Calculated properties

* amorphous Si3N4 surface with 4.3 NH2 nm⁻² and 4.3 NH nm⁻², reaction Mo(CO)6 → Mo(CO)5* + CO at a full inhibitor layer of methanesulfonic acid (bound by MeSO3H + NH2* → CH3SO3* + NH3; 3.4 per nm²), less one molecule per cell,, cell footprint 1.16 nm², gas pressure set to 10 Pa: transition-state theory on rev-vdW-DF2//r2SCAN+rVV10 (remark: not checked against measurements; its edge-sharing tetrahedra may be unusually reactive; one patch of a glass that a learned potential made; the slab has a lower form; with estimated vibrations) Arrhenius activation energy of the reaction from the adsorbed state (250 °C) 1.57 eV, log10 of the rate constant of the reaction from the adsorbed state in s⁻¹ (250 °C) -3.1, log10 of the reverse rate constant in s⁻¹ (250 °C) 7.6, log10 of the reaction probability per collision (250 °C) -15.0
* a-SiO2 slab with 4.1 surface OH per nm², reaction O-H* + BuCCH → O-(BuCCH·H)* (BuCCH = 1-hexyne), cell footprint 1.45 nm², gas pressure set to 10 Pa: transition-state theory on r2SCAN+rVV10 (remark: this method missed its lab check on sticking probabilities; one patch of a glass that a learned potential made; the slab has a lower form) Arrhenius activation energy of the reaction from the adsorbed state (250 °C) 1.35 eV, log10 of the prefactor of the reaction from the adsorbed state in s⁻¹ (250 °C) 11.5, log10 of the rate constant of the reaction from the adsorbed state in s⁻¹ (250 °C) -1.5, log10 of the reverse rate constant in s⁻¹ (250 °C) -7.3, log10 of the reaction probability per collision (250 °C) -10.6
* a-HfO2 slab with 6.7 surface OH per nm², reaction [C4H9S]* + HfCp2Me2 → Me* + [C4H9S]Hf(C5H5)2Me (HfCp2Me2 = bis(cyclopentadienyl)dimethylhafnium) at a full inhibitor layer of butanethiol (bound by BuSH + OH* → C4H9S* + H2O; 3.3 per nm²), cell footprint 1.19 nm², gas pressure set to 10 Pa: transition-state theory on optB88-vdW//r2SCAN+rVV10 (remark: not checked against measurements; an unconfirmed saddle; one patch of a glass that a learned potential made; with estimated vibrations) Arrhenius activation energy of the reaction from the adsorbed state (250 °C) 1.26 eV, log10 of the rate constant of the reaction from the adsorbed state in s⁻¹ (250 °C) -1.0, log10 of the reverse rate constant in s⁻¹ (250 °C) 10.8, log10 of the reaction probability per collision (250 °C) -11.0
* clean W(110), reaction SiMe3(OMe) → C4H11OSi* + H* (by C-H scission; SiMe3(OMe) = methoxytrimethylsilane), cell footprint 1.13 nm², gas pressure set to 10 Pa: transition-state theory on rev-vdW-DF2//r2SCAN+rVV10 (remark: this method missed its lab check on sticking probabilities) Arrhenius activation energy of the reaction from the adsorbed state (250 °C) 0.24 eV, log10 of the rate constant of the reaction from the adsorbed state in s⁻¹ (250 °C) 10.2, log10 of the reverse rate constant in s⁻¹ (250 °C) -0.2, log10 of the reaction probability per collision (250 °C) -0.8
* amorphous Al2O3 with 7.2 OH per nm², reaction O-H* + MoOF4 → O-MoOF3* + HF at a full inhibitor layer of bis(dimethylamino)dimethylsilane (bound by SiMe2(NMe2)2 + H* → SiC4H12N* + C2H7N; 1.8 per nm²), 1.11 nm² cell, gas at 10 Pa: transition-state theory on rev-vdW-DF2//r2SCAN+rVV10 (remark: not checked against measurements; a higher saddle may lie on the way; one patch of a glass that a learned potential made; the slab has a lower form; with estimated vibrations) Arrhenius activation energy of the reaction from the adsorbed state (400 °C) 0.34 eV, log10 of the rate constant of the reaction from the adsorbed state in s⁻¹ (400 °C) 10.7, log10 of the reverse rate constant in s⁻¹ (400 °C) 10.5, log10 of the reaction probability per collision (400 °C) -0.1